IrCoNi2Al4 (I4mm), neutral Al-on-Ir antisite, 32-atom cell, from the pure elements / SCAN (remark: doubtful: it includes the strain energy of another functional's geometry) / defect formation enthalpy ΔH_f 2.64 eV
(11-20) VPdS2 surface (P-6m2, #187), 6.1-Å-thick slab / PET-OMAD-S (machine-learned potential) / γ_surf 1.25 J/m^2
AgRh3Pt5 (Fmm2, #42) / r2SCAN / density ρ 17.18 g cm⁻³ / nearest-neighbor distance averaged over all atoms 2.724 Å / length of lattice vector a 3.921 Å / b-axis lattice constant 11.75 Å / c-axis lattice parameter 11.68 Å / average distance d_avg from Rh to the 12 nearest atoms 2.755 Å
MoWCo4Ni2 (Cmmm, #65) / HSE06 / formation energy 0.44 eV atom⁻¹
(110) Ti2Nb2CN3 surface (P4mm, #99), 6.5-Å-thick slab / PET-OMat-S (machine-learned potential) / γ_surf 0.97 J/m^2
NbCoAl5 (P4/mmm, #123), Co_Al (q = 0) (11-fold site), 28-atom supercell, elemental reference states / PBEsol (remark: doubtful) / defect formation enthalpy ΔH_f -0.12 eV
ordered Ti4Al1.5Ga1.5 (C2/m, #12) / SevenNet-0 (machine-learned potential) / G_VRH 40.62 GPa / VRH Young's modulus 109.2 GPa / highest Gamma-point phonon wavenumber of the calculated cell 428.3 cm-1 / energy of mixing ΔE_mix (reference states: Ti4Al3 and Ti4Ga3, both in space group P6/mmm) -11.15 meV atom⁻¹ / polycrystalline Poisson's ratio ν (Hill average) 0.344 / v_L (polycrystal) 5.948 km s⁻¹
Fe4Ge, (110) slab, thickness t ≈ 9 Å / HSE06 (remark: doubtful) / work function φ 3.78 eV